{"formula": "Au5Ag", "sg": "P4/mmm", "case": "neutral N interstitial, 24-atom cell, Ag-rich", "xc": "MACE-MPA-0 (machine-learned potential)", "formation enthalpy [eV]": 3.79}
{"formula": "Co3Ga4", "sg": "R-3m", "case": "(0001) surface, 19.2 Å film", "xc": "LDA", "electron work function [eV]": 4.95}
{"formula": "perovskite YTiO3", "case": "point defect Sc_Y, 1 of 8 replaced", "xc": "HLE17", "M_tot per cell [Bohr magnetons]": 8, "largest local spin magnetic moment μ_spin [Bohr magnetons]": 0.913}
{"formula": "AsSeCl", "sg": "P3m1", "case": "sheet, 3 layers", "xc": "HSE06+D3(BJ)", "calculated bandgap energy [eV]": 0.00}
{"formula": "NbWMn4", "sg": "P-3m1", "case": "(10-10) surface, 4.1 Å film", "xc": "r2SCAN", "remark": "doubtful", "electron work function [eV]": 4.27}
{"formula": "ordered InP0.5As0.375Sb0.125", "sg": "#156", "case": "neutral point defect In_P (site 4 of 4), 48-atom simulation cell, with respect to the elemental phases", "xc": "LDA", "remark": "doubtful: it includes the strain energy of another functional's geometry", "formation enthalpy [eV]": 1.65}
{"formula": "Co4NiAg3", "sg": "#65", "xc": "HSE06", "remark": "doubtful: it includes the strain energy of another functional's geometry", "E_f [eV per atom]": 0.20}
{"formula": "beta-Si3N4", "sg": "P63/m", "case": "Zn substituting for Si, 1 in 12", "xc": "BEEF-vdW", "remark": "doubtful: the moment doesn't fit the electron count, so bands are partly filled on this k-mesh", "M_tot per cell [Bohr magnetons]": 1.24, "largest local spin magnetic moment μ_spin [Bohr magnetons]": 0.334}